DFT results

## HfTiMoCu [F-43m, #216]
DFT-r2SCAN results
Hf–Cu nearest-neighbor distance: 2.76 angstrom
Hf–Mo nearest-neighbor distance: 2.76 angstrom
Ti–Mo nearest-neighbor distance: 2.76 angstrom

## Sc2Co2Cu [P4/mbm, #127]
DFT-r2SCAN results
fractional change in magnetic moment per fractional change in volume: 1.98
bulk modulus: 97.1 GPa

## Y3SnTe2 [C2/c]
r2SCAN+rVV10 results
Drude plasma frequency: 3.58 eV
square root of the mean-square Fermi velocity: 6.90 ×10⁵ m/s
bulk resistivity × electron mean free path: 27.0 ×10⁻¹⁶ Ω m²
lowest Drude plasma frequency: 3.40 eV
largest principal value of ωp: 3.71 eV
ρλ product along the best axis: 25.3 ×10⁻¹⁶ Ω m²

## LiFe3Cl8 [C2/m, #12]
r2SCAN+U+rVV10 results
magnetization M: 0.00 Bohr magnetons per atom

## CrP4O12 [P-1, #2]
r2SCAN+U results
elastic stiffness C45: -10.8 GPa
elastic stiffness C46: -0.2 GPa
elastic stiffness C56: 2.1 GPa

## K2PuO4(O2) [C2/m, #12]
r2SCAN shifted to the HSE06 gap results
theoretical absorption onset energy minus bandgap: 0.35 eV
optical absorption edge at 10 μm⁻¹ (direct transitions only): 4.34 eV
linear absorption coefficient (direct transitions, 589 nm): 0.00 per μm
η_max of an ideal 0.5 μm thick solar cell (direct transitions only): 4.6 %

## Ca2Rh [Fm-3m, #225]
DFT-r2SCAN results
bulk modulus K: 43 GPa

## DyVO3 [Pnma, #62]
r2SCAN+U results
mean Bader atomic volume of dysprosium: 12.9 Å3
mean Bader atomic volume of vanadium: 7.7 Å3
mean Bader atomic volume of oxygen: 11.9 Å3

## C10H6Cu3N16O4 [P2_1/c, #14]
r2SCAN+rVV10 results
magnetization M: 0.00 Bohr magnetons per atom

## La2HTe2F [P-6m2, #187]
DFT-r2SCAN results
mean Bader atomic volume of lanthanum: 21.2 Å3
mean Bader atomic volume of hydrogen: 9.6 Å3
mean Bader atomic volume of tellurium: 39.0 Å3
mean Bader atomic volume of fluorine: 12.5 Å3

## Y2TiPt3Ga4 [P-4m2, #115]
DFT-r2SCAN results
reflectance (λ = 450 nm): 46 %
reflectance (λ = 550 nm): 57 %
reflectance (λ = 633 nm): 57 %
reflectance (λ = 650 nm): 58 %

## Zr2AlAs [Amm2, #38]
DFT-r2SCAN results
Drude plasma frequency: 2.90 eV
square root of the mean-square Fermi velocity: 4.70 ×10⁵ m/s
bulk resistivity × electron mean free path: 28.8 ×10⁻¹⁶ Ω m²
lowest Drude plasma frequency: 2.87 eV
largest principal value of ωp: 2.92 eV
ρλ product along the best axis: 27.6 ×10⁻¹⁶ Ω m²

## Sc5Ni4Ge6 [Immm, #71]
DFT-r2SCAN results
formation enthalpy: -0.79 eV/atom

## Ag2MnCl6 [P2_1/c, #14]
r2SCAN+U results
mean Bader atomic volume of silver: 18.1 Å3
mean Bader atomic volume of manganese: 9.8 Å3
mean Bader atomic volume of chlorine: 28.4 Å3

## Sr5IrAg [C2/c, #15]
DFT-r2SCAN results
Sr 4d projected DOS at the Fermi level (states/eV per Sr atom): 0.51
Ir 5d projected DOS at the Fermi level (states/eV per Ir atom): 0.11
Ag 4d projected DOS at the Fermi level (states/eV per Ag atom): 0.014

## Ni2Pd6Pt [C2/m, #12]
DFT-HSE06 results
theoretical bandgap: 0.00 eV

## L12 ScAl3
DFT-r2SCAN results
L*: 83
CIELAB a*: -3
CIELAB b* (+ yellow, − blue): 0.00
CIELAB chroma C*: 3

## TaNbGa2 [Pmc2_1, #26]
DFT-r2SCAN results
mean ε2 over 800–2500 nm (interband only, no Drude term): 37

## CeNi2As2 [I4/mmm, #139]
DFT-r2SCAN results
theoretical density: 8.09 g/cm³

## Ag2CuCdBr6 [P1, #1]
r2SCAN+rVV10 results
hole mass mh at 13 degrees from [10−1]: 2.7 m_0
hole mass mh at 12 degrees from [111]: 4.0 m_0
effective mass of holes at 14° to the ac-plane normal: 12 m_0

## BaRuGa3 [Cm, #8]
DFT-r2SCAN results
5p-projected electron count per Ba site in the occupied bands: 5.9
occupied Ba 5p band center relative to the Fermi level: -13.86 eV
4d-projected electron count per Ru site in the occupied bands: 7.5
occupied Ru 4d band center relative to the Fermi level: -2.41 eV
4s-projected electron count per Ga site in the occupied bands: 1.3
occupied Ga 4s band center relative to the Fermi level: -6.27 eV

## Hf5MnSn2 [I4/mcm, #140]
DFT-r2SCAN results
saturation magnetic polarisation Js: 0.038 T
spin polarisation P(EF): 21 %

## SrCa5Te6 [C2/m, #12]
r2SCAN+rVV10 shifted to the HSE06 gap results
n(0): 2.41
high-frequency dielectric constant: 5.82
refractive index n (λ = 589 nm): 2.59
long-wavelength birefringence: 0.000
birefringence at 589 nm: 0.000
optical absorption edge at 1 μm⁻¹ (direct transitions only): 3.35 eV

## La5CuZn4 [P4/mmm]
DFT-r2SCAN results
Drude plasma frequency: 4.16 eV
square root of the mean-square Fermi velocity: 4.27 ×10⁵ m/s
bulk resistivity × electron mean free path: 15.0 ×10⁻¹⁶ Ω m²
lowest Drude plasma frequency: 3.68 eV
largest principal value of ωp: 4.38 eV
ρλ product along the best axis: 13.5 ×10⁻¹⁶ Ω m²

## TiCu2Zn [P4/mmm, #123]
DFT-r2SCAN results
Drude plasma frequency: 6.39 eV
square root of the mean-square Fermi velocity: 6.29 ×10⁵ m/s
bulk resistivity × electron mean free path: 8.06 ×10⁻¹⁶ Ω m²
lowest Drude plasma frequency: 5.63 eV
largest principal value of ωp: 6.74 eV
ρλ product along the best axis: 7.40 ×10⁻¹⁶ Ω m²

## Mn4As3 [C2/m, #12]
DFT-r2SCAN results
Mn 3d projected DOS at the Fermi level (states/eV per Mn atom): 0.26
As 4s projected DOS at the Fermi level (states/eV per As atom): 0.014
As 4p projected DOS at the Fermi level (states/eV per As atom): 0.21

## Sc2CBi [R-3m]
DFT-r2SCAN results
3d-projected electron count per Sc site in the occupied bands: 1.8
2p-projected electron count per C site in the occupied bands: 3.5
occupied C 2p band center relative to the Fermi level: -2.41 eV
6s-projected electron count per Bi site in the occupied bands: 1.8
occupied Bi 6s band center relative to the Fermi level: -11.44 eV
6p-projected electron count per Bi site in the occupied bands: 3.6

## C14H10N2O4S [P-1, #2]
r2SCAN+rVV10 results
convex hull distance ΔE_hull: 363 meV per atom
cohesive energy per atom: 5.12 eV/atom
theoretical density: 1.60 g/cm³

## Rb2KHTe [P4/mmm, #123]
r2SCAN + SOC results
VB split-off energy: 0.68 eV
valence-band spin-splitting energy: 0.00 meV
linear-in-k valence-band spin-splitting parameter: 0.00 eV Å
spin splitting of the conduction band: 0.00 meV
spin-splitting coefficient α for conduction electrons: 0.00 eV Å

## Ba3In2Sb4 [C2/m, #12]
r2SCAN+rVV10 results
formation enthalpy: -0.91 eV/atom

## tetragonal MnCuAs [P4/nmm]
DFT-r2SCAN results
L*: 78
CIELAB a*: 0.00
CIELAB b* (+ yellow, − blue): 3
CIELAB chroma C*: 3

## WMo3Fe8 [P3m1, #156]
DFT-r2SCAN results
remark: metallic, and in good metals electrons carry most of the heat
Pugh's ratio B/G: 1.87
longitudinal wave speed cL: 6.02 km/s
vt: 3.37 km/s
Debye velocity: 3.75 km/s
T_Debye: 475 K
minimum lattice thermal conductivity: 1.3 W/(m K)